{"formula": "elementary step H2* + Cl* ⟶ HCl* + H* on Cl-precovered Ir(111) at 7.8 Cl per nm²", "case": "periodic surface cell of 1.03 square nanometres", "xc": "RPBE//rev-vdW-DF2", "remark": "the layer rearranges into a higher form than its reference, and a lower one may exist; the search may have missed a lower arrangement of the layer; it binds differently on the clean surface; the clean surface's value is doubtful", "ΔEa,app (covered − clean), with gas-phase reference states [eV]": 1.19}
{"formula": "the reaction CH3CH2I* → CH2CH2I* + H* on Ru(0001) precovered with 2.9 CH2CHCH2 per nm²", "case": "1.02 nm² cell", "xc": "RPBE//rev-vdW-DF2", "remark": "the clean surface's value is doubtful", "ΔEa,app (covered − clean), with gas-phase reference states [eV]": 1.83}